Simulation summary

bare CoSi2(111), ending in a Si-Co-Si trilayer, ordered monolayer of the amine C4H11N (R-NH2 → RNH2*, R = butyl), 3.28 molecules per nm², 2 per cell | optB88-vdW on rev-vdW-DF2 geometries (remark: not checked against measurements; not every molecule is bonded to the surface) | energy change per molecule on reaction of the gas with the uncoated surface (negative if energy is released): -1.24 eV
bare (111)-oriented silver surface, ordered monolayer of the thiol C11H22S (R-SH → RS* + ½ H2, R = undec-10-enyl), 4.63 molecules per nm², 1 per cell | rev-vdW-DF2 (remark: not checked against measurements; without the metal adatoms that real thiolates bind) | energy change per molecule on reaction of the gas with the uncoated surface (negative if energy is released): -1.53 eV | grafting energy per unit area from the vapour onto the ungrafted surface (negative = favourable): -7.1 eV/nm²
pristine (110) surface of rutile SnO$_2$, ordered monolayer of the carboxylic acid C8H8O2 (R-COOH → RCOO* + H*, R = benzyl, H* on a surface anion), 2.33 molecules per nm², 1 per cell | rev-vdW-DF2 (remark: not checked against measurements; sensitive to the slab's thickness) | energy change per molecule on reaction of the gas with the uncoated surface (negative if energy is released): -2.97 eV | grafting energy per unit area from the vapour onto the ungrafted surface (negative = favourable): -6.9 eV/nm²
bare (111)-oriented nickel surface, ordered monolayer of the sulfonic acid C12H26O3S (R-SO3H → RSO3* + ½ H2, R = dodecyl), 3.85 molecules per nm², 1 per cell | r2SCAN+rVV10 on rev-vdW-DF2 geometries (remark: not checked against measurements) | energy change per molecule on reaction of the gas with the uncoated surface (negative if energy is released): -2.37 eV | work function of the bare surface: 5.00 eV
bare rutile TiO2(110), ordered monolayer of the alcohol C12H26O (R-OH → RO* + H*, R = dodecyl, H* on a surface anion), 2.61 molecules per nm², 1 per cell | r2SCAN+rVV10 on rev-vdW-DF2 geometries (remark: not checked against measurements; sensitive to the slab's thickness) | energy change per molecule on reaction of the gas with the uncoated surface (negative if energy is released): -2.18 eV
bare RuAl(110), ordered monolayer of the sulfonic acid C12H26O3S (R-SO3H → RSO3* + ½ H2, R = dodecyl), 3.99 molecules per nm², 1 per cell | r2SCAN+rVV10 on rev-vdW-DF2 geometries (remark: not checked against measurements; r2SCAN+rVV10's magnetism here may be an artefact) | energy change per molecule on reaction of the gas with the uncoated surface (negative if energy is released): -2.65 eV | work function of the bare surface: 4.81 eV
adsorbate-free NiAl(110), ordered monolayer of the alkyne C14H26 (R-C≡CH → RCC* + ½ H2, R = dodecyl), 4.33 molecules per nm², 1 per cell | BEEF-vdW on rev-vdW-DF2 geometries (remark: not checked against measurements) | energy change per molecule on reaction of the gas with the uncoated surface (negative if energy is released): -1.66 eV | work function of the bare surface: 4.93 eV
bare (110)-oriented tantalum surface, ordered monolayer of the amine C12H27N (R-NH2 → RNH2*, R = dodecyl), 3.72 molecules per nm², 2 per cell | BEEF-vdW on rev-vdW-DF2 geometries (remark: not checked against measurements) | energy change per molecule on reaction of the gas with the uncoated surface (negative if energy is released): -1.51 eV | work function of the bare surface: 5.01 eV
bare (111)-oriented palladium surface, ordered monolayer of the thiol C6H6S (R-SH → RS* + ½ H2, R = phenyl), 5.09 molecules per nm², 2 per cell | rev-vdW-DF2 (remark: not checked against measurements; r2SCAN+rVV10's magnetism here may be an artefact) | energy change per molecule on reaction of the gas with the uncoated surface (negative if energy is released): -1.63 eV | grafting energy per unit area from the vapour onto the ungrafted surface (negative = favourable): -8.3 eV/nm² | work function of the bare surface: 5.59 eV
clean hexagonal La$_2$O$_3$(0001) slab, ordered monolayer of the sulfonic acid C6H6O3S (R-SO3H → RSO3* + H*, R = phenyl, H* on a surface anion), 4.99 molecules per nm², 2 per cell | rev-vdW-DF2 (remark: not checked against measurements; includes a rearrangement of the surface) | energy change per molecule on reaction of the gas with the uncoated surface (negative if energy is released): -2.35 eV | grafting energy per unit area from the vapour onto the ungrafted surface (negative = favourable): -11.7 eV/nm²
pristine (110) surface of rutile GeO$_2$, ordered monolayer of the carboxylic acid C11H5F17O2 (R-COOH → RCOO* + H*, R = 1H,1H,2H,2H-perfluorodecyl, H* on a surface anion), 2.8 molecules per nm², 1 per cell | r2SCAN+rVV10 on rev-vdW-DF2 geometries (remark: not checked against measurements; sensitive to the slab's thickness) | energy change per molecule on reaction of the gas with the uncoated surface (negative if energy is released): -3.30 eV
bare monoclinic HfO2(001), ordered monolayer of the carboxylic acid C7H5F9O2 (R-COOH → RCOO* + H*, R = 1H,1H,2H,2H-perfluorohexyl, H* on a surface anion), 1.9 molecules per nm², 1 per cell | rev-vdW-DF2 (remark: not checked against measurements; the surface may rebuild to a lower form; includes a rearrangement of the surface) | energy change per molecule on reaction of the gas with the uncoated surface (negative if energy is released): -3.30 eV | grafting energy per unit area from the vapour onto the ungrafted surface (negative = favourable): -6.3 eV/nm²
bare monoclinic ZrO2(-111), ordered monolayer of the amine C10H6F17N (R-NH2 → RNH2*, R = 1H,1H,2H,2H-perfluorodecyl), 3.38 molecules per nm², 3 per cell | optB88-vdW on rev-vdW-DF2 geometries (remark: not checked against measurements) | energy change per molecule on reaction of the gas with the uncoated surface (negative if energy is released): -2.28 eV
bare MgO(100), ordered monolayer of the amine C8H19N (R-NH2 → RNH2*, R = octyl), 3.79 molecules per nm², 1 per cell | BEEF-vdW on rev-vdW-DF2 geometries (remark: not checked against measurements) | energy change per molecule on reaction of the gas with the uncoated surface (negative if energy is released): -0.92 eV
Si(111), with one OH on each top Si atom, ordered monolayer of the aminosilane C14H16F17NSi (O-H* + R-SiMe2(NMe2) → O-SiMe2R* + HNMe2, R = 1H,1H,2H,2H-perfluorodecyl), 2.61 molecules per nm², 1 per cell | r2SCAN+rVV10 on rev-vdW-DF2 geometries (remark: not checked against measurements) | energy change per molecule on reaction of the gas with the uncoated surface (negative if energy is released): -1.49 eV
bare WC(0001), ending in W, ordered monolayer of the carboxylic acid C13H26O2 (R-COOH → RCOO* + ½ H2, R = dodecyl), 4.55 molecules per nm², 1 per cell | rev-vdW-DF2 (remark: not checked against measurements; a carboxylate has bent over, and binds through its carbon too) | energy change per molecule on reaction of the gas with the uncoated surface (negative if energy is released): -2.98 eV | grafting energy per unit area from the vapour onto the ungrafted surface (negative = favourable): -13.6 eV/nm²
bare (111)-oriented rhodium surface, ordered monolayer of the phosphonic acid C11H25O4P (R-PO(OH)2 → RPO3H* + ½ H2, R = 11-hydroxyundecyl), 4.6 molecules per nm², 2 per cell | optB88-vdW on rev-vdW-DF2 geometries (remark: not checked against measurements) | energy change per molecule on reaction of the gas with the uncoated surface (negative if energy is released): -2.94 eV
bare (111)-oriented iridium surface, ordered monolayer of the phosphonic acid C11H25O4P (R-PO(OH)2 → RPO3H* + ½ H2, R = 11-hydroxyundecyl), 3.93 molecules per nm², 1 per cell | rev-vdW-DF2 (remark: not checked against measurements; a thicker slab probably binds a little more strongly) | energy change per molecule on reaction of the gas with the uncoated surface (negative if energy is released): -2.24 eV | grafting energy per unit area from the vapour onto the ungrafted surface (negative = favourable): -8.8 eV/nm²
bare (111)-oriented aluminum surface, ordered monolayer of the carboxylic acid C7H6O2 (R-COOH → RCOO* + ½ H2, R = phenyl), 4.84 molecules per nm², 2 per cell | BEEF-vdW on rev-vdW-DF2 geometries (remark: not checked against measurements; a thicker slab binds a little more weakly) | energy change per molecule on reaction of the gas with the uncoated surface (negative if energy is released): -1.89 eV
bare (0001)-oriented cobalt surface, ordered monolayer of the thiol C11H22S (R-SH → RS* + ½ H2, R = undec-10-enyl), 3.81 molecules per nm², 1 per cell | r2SCAN+rVV10 on rev-vdW-DF2 geometries (remark: not checked against measurements) | energy change per molecule on reaction of the gas with the uncoated surface (negative if energy is released): -2.54 eV | work function of the bare surface: 5.12 eV
clean alpha-Al$_2$O$_3$ (1-102), ordered monolayer of the amine C4H11N (R-NH2 → RNH2*, R = butyl), 2.74 molecules per nm², 2 per cell | optB88-vdW on rev-vdW-DF2 geometries (remark: not checked against measurements) | energy change per molecule on reaction of the gas with the uncoated surface (negative if energy is released): -2.23 eV
adsorbate-free AlN(10-10), ordered monolayer of the carboxylic acid C13H26O2 (R-COOH → RCOO* + H*, R = dodecyl, H* on a surface anion), 2.59 molecules per nm², 2 per cell | BEEF-vdW on rev-vdW-DF2 geometries (remark: not checked against measurements) | energy change per molecule on reaction of the gas with the uncoated surface (negative if energy is released): -5.03 eV
bare (110)-oriented niobium surface, ordered monolayer of the phosphonic acid C12H27O3P (R-PO(OH)2 → RPO3H* + ½ H2, R = dodecyl), 5.21 molecules per nm², 2 per cell | BEEF-vdW on rev-vdW-DF2 geometries (remark: not checked against measurements) | energy change per molecule on reaction of the gas with the uncoated surface (negative if energy is released): -3.17 eV | work function of the bare surface: 4.68 eV
uncoated beta-Ga$_2$O$_3$(010), ordered monolayer of the carboxylic acid C11H5F17O2 (R-COOH → RCOO* + H*, R = 1H,1H,2H,2H-perfluorodecyl, H* on a surface anion), 2.91 molecules per nm², 2 per cell | optB88-vdW on rev-vdW-DF2 geometries (remark: not checked against measurements; the uncoated surface has a lower, rebuilt form) | energy change per molecule on reaction of the gas with the uncoated surface (negative if energy is released): -3.79 eV
bare Cu(100), ordered monolayer of the sulfonic acid C4H10O3S (R-SO3H → RSO3* + ½ H2, R = butyl), 3.94 molecules per nm², 1 per cell | BEEF-vdW on rev-vdW-DF2 geometries (remark: not checked against measurements) | energy change per molecule on reaction of the gas with the uncoated surface (negative if energy is released): -1.28 eV | work function of the bare surface: 4.73 eV
clean wz-ZnO(10-10) surface, ordered monolayer of the thiol C12H23F3S (R-SH → RS* + H*, R = 12,12,12-trifluorododecyl, H* on a surface anion), 2.39 molecules per nm², 2 per cell | optB88-vdW on rev-vdW-DF2 geometries (remark: not checked against measurements) | energy change per molecule on reaction of the gas with the uncoated surface (negative if energy is released): -3.23 eV
bare Au(111), ordered monolayer of the sulfonic acid C6H6O3S (R-SO3H → RSO3* + ½ H2, R = phenyl), 3.43 molecules per nm², 1 per cell | rev-vdW-DF2 (remark: not checked against measurements; without the herringbone reconstruction) | energy change per molecule on reaction of the gas with the uncoated surface (negative if energy is released): -0.32 eV | grafting energy per unit area from the vapour onto the ungrafted surface (negative = favourable): -1.1 eV/nm² | work function of the bare surface: 5.47 eV
bare tetragonal W$_2$N(001), of the β-Mo$_2$N type, ordered monolayer of the thiol C6H6S (R-SH → RS* + ½ H2, R = phenyl), 3.64 molecules per nm², 2 per cell | rev-vdW-DF2 (remark: not checked against measurements; the uncoated surface has a lower, rebuilt form; a ring has leant over, and binds through its carbons) | energy change per molecule on reaction of the gas with the uncoated surface (negative if energy is released): -2.72 eV | grafting energy per unit area from the vapour onto the ungrafted surface (negative = favourable): -9.9 eV/nm²